DFT results

Compound  Case  Method  Remark  Result
H_i in a-In-Ga-Zn-O (In:Ga:Zn = 3:2:1)  174-atom sample no. 6, Fermi level at the conduction band minimum, against ½H2  DFT-HSE06  a learned potential made the glass; not checked against measurements  formation energy at the most stable site in charge state -1 (hydride only at charge -1) 0.75 eV
H_i in a-In-W-Zn-O (In:W:Zn = 3:1:2)  155-atom sample no. 2, Fermi level at the conduction band minimum, against ½H2  HISS  a learned potential made the glass; not checked against measurements; includes a lasting rearrangement of the glass  most-stable-site formation energy (charge -1, OH plus two adjacent trapped electrons) -1.57 eV
interstitial H in amorphous In-Ga-Zn oxide (In:Ga:Zn = 3:1:1)  168-atom sample no. 4, Fermi level at the conduction band minimum, against ½H2  DFT-HSE06  a learned potential made the glass; not checked against measurements; includes a lasting rearrangement of the glass  most-stable-site formation energy (charge -1, OH plus two adjacent trapped electrons) 0.43 eV
interstitial H in amorphous SnO2  156-atom sample no. 5, Fermi level at the conduction band minimum, against ½H2  HISS  a learned potential made the glass; not checked against measurements  formation energy of the energetically most favourable site, charge +1 -1.40 eV; formation energy at the most stable site in charge state -1 (hydride only at charge -1) 0.62 eV